{"compound": "Ge", "space_group": "Fd-3m", "system": "substitutional Cr on the Ge site at the 30° Shockley partial dislocation, Burgers vector 1/6⟨112⟩, line along ⟨110⟩, glide plane (111), core structure: glide set, with its core atoms paired along the line, one defect per 16.1 Å of line", "method": "HSE06 on r2SCAN geometries", "remark": "the same calculation in r2SCAN missed its lab check in Si; an electronic state is unsure", "dislocation binding energy for a Fermi level 0.11 eV above the valence band maximum, positive if attractive [eV]": 0.64, "dislocation binding energy for a Fermi level 0.61 eV above the valence band maximum, positive if attractive [eV]": 1.03}
{"compound": "gaseous Sn(SiH3)", "system": "name: (silyl)tin", "method": "G0W0@ωB97X-D3(BJ)//ωB97X-D3(BJ)", "remark": "not checked against measurements", "vertical ionization energy from occupied level 7 (counted from the HOMO, degenerate levels as one) [eV]": 17.6}
{"compound": "niobium boride NbB2", "space_group": "P6/mmm", "system": "Zn_i diffusion", "method": "DFT-r2SCAN", "m_Zn, lowest-energy state [μB]": 0, "ground-state relaxation volume [Å^3]": 19.6, "d_min(Zn-B) in the lowest-energy configuration [Å]": 1.98}
{"compound": "Ir", "space_group": "Fm-3m", "system": "cleavage fracture on a (111) plane decorated with Sn_Ir substitutional defects, 3.91 Sn atoms/nm² (1 per 4 primitive surface cells), charge-neutral supercell, cleaved between atomic layers 2.22 Å apart", "method": "DFT-r2SCAN", "remark": "this method missed its lab check", "E_seg per Sn atom (bulk → relaxed cleavage surface, negative values weaken cohesion) [eV]": -1.77, "relative change in relaxed cleavage energy compared with the pristine crystal [%]": -22.0}
{"compound": "bare monoclinic-phase HfO2 (001) substrate", "system": "surface O atom (bonded to 2 Hf, and to Mo of the adsorbate; 0.5 Å above the adsorbate-free surface's top heavy atom) beside reacted MoF6 (split into F4Mo (on Hf and O) and 2 × F (on Hf)), surface coverage 0.95 nm⁻²", "method": "HSE06 ΔSCF on r2SCAN+rVV10 geometries", "remark": "its lab check passed, but had no case like this; the surface is metastable, as it has a lower form; other products may be lower; less sure, as electrons probably drifted into a level that the hole pulls down", "EB(O 1s) (adsorbate-free surface E_vac = 0, calibrated to one experimental line) [eV]": 538.05, "O 1s CLS relative to the substrate component [eV]": 2.00}
{"compound": "reaction Ni(acac)2(g) + 1/2 Si2Cl6(g) + 9/2 H2(g) → NiSi(s) + 2 CH2CHCHCCH2(g) + 3 HCl(g) + 4 H2O(g)", "system": "acac: acetylacetonate", "method": "ωB97M-V with measured sublimation enthalpies and rev-vdW-DF2's formation energy of the solid", "remark": "this method missed its lab check", "heat of reaction at 298 K (ΔH) [eV]": 3.96}
{"compound": "the reaction Ni(CH2CHCH2)(Cp)* → Ni(CH2CCH2)(Cp)* + H* on Si-terminated NiSi2(111) precovered with 2.6 N(CH3)2 per nm²", "system": "1.15 nm² cell", "method": "RPBE//rev-vdW-DF2", "remark": "the clean surface's value is doubtful; it binds differently on the clean surface", "ETS(covered) − ETS(clean), both relative to the gas phase [eV]": 1.88}
{"compound": "reaction RuCp2* → Ru(Cp)* + (Cp)* on Al-terminated RuAl(100) precovered with 3.1 CH3CH(CH2)CH3 per nm²", "system": "1.61 nm² surface supercell", "method": "rev-vdW-DF2", "remark": "DFT didn't follow the whole path", "transition-state Ru–C bond length for the bond being broken [Å]": 3.01, "imaginary frequency of the transition state (magnitude, rigid slab) [cm-1]": 67, "net adsorbate charge at the transition state from Bader analysis [e]": -0.35, "ΔE_ZPE‡ for the forward reaction [eV]": -0.09}
{"compound": "low-density amorphous InGaZnO4 (4.75 g/cm³)", "system": "nearest metal to an H on metal at an O vacancy holding one H (charge +1)", "method": "r2SCAN ΔSCF", "remark": "not checked against measurements; a learned potential made the glass; without the cell's charged background, about 0.2 eV higher per unit of positive charge; some sites include a lasting rearrangement of the glass", "average Ga 2p binding energy shift for 13 sites occupied by Ga, with respect to the Ga average in the defect-free film [eV]": 0.33, "minimum Ga 2p core-level binding-energy shift over 13 Ga sites (relative to the Ga mean in the defect-free film) [eV]": -0.10, "Ga 2p core-level binding energy shift relative to the Ga average in the defect-free film (maximum over 13 sites where the atom is Ga) [eV]": 0.93}
{"compound": "the aqueous cleavage of the Si-O bond of Si(CH3)2-O in the ring Si(CH3)2O(SiH2O) (a cluster model of a low-k organosilicate) by H3PO4", "system": "3 further explicit waters, etchant at 1 mol/L, associative path", "method": "LC-ωPBE-D3(BJ)/SMD//B3LYP-D4", "remark": "this method missed its lab check; the change with temperature is unreliable", "log10 of the pseudo-first-order Eyring rate constant per bond in s⁻¹ at 80 °C and 1 mol/L etchant": 3.6, "log10 of the pseudo-first-order Eyring rate constant per bond in s⁻¹ at 160 °C and 1 mol/L etchant": 3.5}
{"compound": "Si2CN4", "space_group": "Aea2", "system": "Zr_C", "method": "DD-RSH-CAM", "remark": "this charge state isn't settled", "shortest Zr–N separation, defect charge +3 [Å]": 1.97, "displacement of Zr from the lattice site in charge state +3 [Å]": 2.03, "shortest Zr–N separation, defect charge +2 [Å]": 1.80, "displacement of Zr from the lattice site in charge state +2 [Å]": 1.86, "shortest Zr–N separation, defect charge +1 [Å]": 1.81, "displacement of Zr from the lattice site in charge state +1 [Å]": 1.55}
{"compound": "gaseous WCl5(NMe3)", "system": "name: pentachloro(trimethylamine)tungsten", "method": "PBE0-D3(BJ)//ωB97X-D3(BJ)", "remark": "not checked against measurements", "vertical ionization potential [eV]": 8.01, "adiabatic IP [eV]": 7.86, "EA_vert [eV]": 2.84, "adiabatic electron affinity [eV]": 3.12, "vertical detachment energy of the anion [eV]": 3.31}
{"compound": "a shorted capacitor of polar (Pca21) Hf0.5Zr0.5O2 (001) between Mo-ended MoN(0001) electrodes", "system": "8 cation planes thick, ordered alloy, NiAs-type MoN strained to fit the film, abrupt single-domain model, polarization counted from cubic fluorite", "method": "HSE06 band edges on the r2SCAN+rVV10 line-up", "remark": "this method missed its lab check; the electrode is strained by up to 8.1%", "electron SBH at the interface on the tail side of the polarization vector [eV]": 1.70, "electron injection barrier at the electrode to which the polarization points [eV]": 2.66, "Schottky barrier for holes ΦBp (P away from the contact) [eV]": 4.07, "Φp (P pointing toward the interface) [eV]": 3.12}
{"compound": "ZnTe (space group F-43m) doped with 2.8×10²⁰ cm⁻³ Br occupying 1.56% of the Te sublattice", "system": "periodic impurity array (q = 0), undoped r2SCAN+rVV10 latt. params., w/o SOC", "method": "LAK on r2SCAN geometries", "remark": "not checked against measurements", "v_doped/v_undoped (band velocity at the Fermi surface, supercell folding corrected)": 0.98, "spectral weight retained by the unfolded band at EF [%]": 96, "fraction of the band's weight on bromine at the Fermi surface [%]": 1.0, "contribution of the replaced host atom to the band at the Fermi surface before doping [%]": 0.7}
{"compound": "pristine β-Si3N4(10-10)", "system": "surface Si atom (bonded to 3 N, and to Cl of the adsorbate; 0.4 Å above the adsorbate-free surface's top heavy atom) beside reacted SiMe3Cl (split into C3H9Si (on N) and Cl (on Si)), surface coverage 0.76 nm⁻²", "method": "PBEsol ΔSCF on r2SCAN+rVV10 geometries", "remark": "its lab check passed, but had no case like this; other products may be lower", "EB(Si 2p3/2) (adsorbate-free surface E_vac = 0, calibrated to one experimental line) [eV]": 107.89, "Si 2p3/2 CLS relative to the substrate component [eV]": 0.61}
{"compound": "cubic Y2O3", "space_group": "Ia-3", "system": "(Si_Y + Si_Y) complex, +2 charge state, on the yttrium site with 6 oxygen neighbors between 2.25 and 2.33 Å", "method": "DFT-r2SCAN", "remark": "such values missed their lab check", "initial-state ΔEB(O 1s) w.r.t. perfect crystal (one atom at r = 3.5 Å from defect center, 2nd highest value of 3 site types at this r) [eV]": 1.06, "initial-state O 1s core-level binding-energy shift relative to the perfect crystal (single atom 3.5 Å from the defect center, highest value among 3 inequivalent sites at that distance) [eV]": 1.12, "O 1s EB(defective) − EB(pristine) in the initial-state picture for an atom 4.7 Å from the defect centre [eV]": -0.20}
{"compound": "out-diffusion of boron at the stepped (211) surface of rhodium", "system": "absorbed B (up to 2.15 Å deep) to adsorbed, each in its lowest-energy site, 1.4 atoms/nm²", "method": "BEEF-vdW + harmonic transition-state theory on rescaled rev-vdW-DF2 geometries and vibrations", "remark": "not checked against measurements", "log₁₀ k (T = 200 °C, k in s⁻¹)": 7.8, "log₁₀ k (T = 300 °C, k in s⁻¹)": 8.8, "log₁₀ k (T = 400 °C, k in s⁻¹)": 9.4}
{"compound": "Si3H8(ads) → SiH3SiH2SiH2(ads) + H(ads) on C54 TiSi2(111) (Si termination, CH3CH(CH3)O precoverage 4.4 nm⁻²)", "system": "1.36 nm² surface supercell", "method": "optB88-vdW//rev-vdW-DF2", "remark": "the same calculation in rev-vdW-DF2 missed its lab check on clean surfaces' barriers; the layer has a lower arrangement that the search missed; the saddle has no imaginary mode on a rigid slab; the surface itself rearranges; counts from the reactant's rearranged layer; the top may be too high, as its layer is in a higher form than the reactant's; the search may have missed a lower arrangement of the layer; the barrier may be too low, as DFT didn't follow the whole path; it binds differently on the clean surface", "ETS(covered) − ETS(clean), both relative to the gas phase [eV]": 2.20}
{"compound": "bare silicon (100) with p(2×2) dimer buckling", "system": "one impact of a neutral 25 eV C atom, 0° off-normal, 0 K slab, initial line of flight 1.79 Å from Si in the top layer and 0.84 Å from Si at z = 1.4 Å, depth z positive into the slab from the outermost host atom", "method": "r2SCAN molecular dynamics", "remark": "one trajectory, not a mean", "E_kin,proj(t = 18.4 fs) [eV]": 15.45, "E_kin,proj(t = 19 fs) [eV]": 13.99, "E_kin,proj(t = 39.3 fs) [eV]": 8.52, "E_kin,proj(t = 71.4 fs) [eV]": 1.75, "E_kin,proj(t = 163.8 fs) [eV]": 0.70, "E_kin,proj(t = 286.3 fs) [eV]": 0.21}
{"compound": "layered hexagonal (held flat) GaN with Mg on 16.7% of the cation sites and Hf on 16.7% of the cation sites", "system": "clamped to the wurtzite phase's (0001) plane at +2% biaxial strain, one quasi-random Ga32Mg8Hf8N48 cell", "method": "r2SCAN+rVV10", "effective coordination number of Ga": 3.4, "mean bond length of gallium atoms [Å]": 1.917, "effective coordination number of Mg": 3.9, "mean bond length of magnesium atoms [Å]": 2.049, "effective coordination number of Hf": 4.3, "mean bond length of hafnium atoms [Å]": 2.059}
{"compound": "vitreous LaAlO3", "system": "reaction Al-O + H2 → Al-H + H-O of one molecule with one Al-O bond, one representative site: d(Al–O) = 1.78 Å, attacked Al neighbors 4 O, leaving O neighbors 2 Al + 1 La, ∠Al–O–X = 114°, 122° from this bond", "method": "transition-state theory on r2SCAN+rVV10", "remark": "not checked against measurements; a learned potential made the glass; other bonds change too; the search is unsure in glasses with a metal; no tunnelling or back reaction", "log10 of the rate in s⁻¹, normalized per bond, at the equilibrium gas loading for 1 bar and 400 °C": -10.1, "log10 of the rate in s⁻¹, normalized per bond, at the equilibrium gas loading for 1 bar and 900 °C": -2.9}
{"compound": "the reaction Mo(C6H6)2(g) → Mo(s) + C6H6(g) + 3 C2H2(g)", "method": "RPBE//rev-vdW-DF2", "remark": "this method missed its lab check, putting depositions too far uphill", "reaction energy from total electronic energies [eV]": 4.78, "ΔrG at 200 °C, pi = 1 bar for every gas [eV]": 1.99, "ΔrG at 300 °C, pi = 1 bar for every gas [eV]": 1.47, "ΔrG at 400 °C, pi = 1 bar for every gas [eV]": 0.94}
{"compound": "bixbyite In2O3", "space_group": "Ia-3", "system": "(Ga_In + Ga_In) complex, charge +1, spin 1/2, on the In site with 6 O at a mean 2.18 Å and the In site with 6 O at a mean 2.19 Å, about C1 symmetry, nucleus: In with 6 O at 2.13 to 2.21 Å, 2.19 Å from the atom with the most spin", "method": "PBEsol on HSE06 geometries", "quadrupolar coupling constant CQ of ¹¹⁵In [MHz]": -86.5, "local spin population from Voronoi analysis [electrons]": -0.007}
{"compound": "an antiparallel bilayer of GaSe-type InS in AbbA CbbC stacking", "system": "sites lettered from the bottom, anions in capitals", "method": "rev-vdW-DF2", "remark": "not checked against measurements", "energy difference from the AbbA BaaB stacking [meV per unit cell]": -3.12, "interlayer spacing d (between the facing atomic planes) [Å]": 2.877, "ω_shear (rigid layers) [cm-1]": 16.3, "rigid-layer breathing mode frequency [cm-1]": 25.7}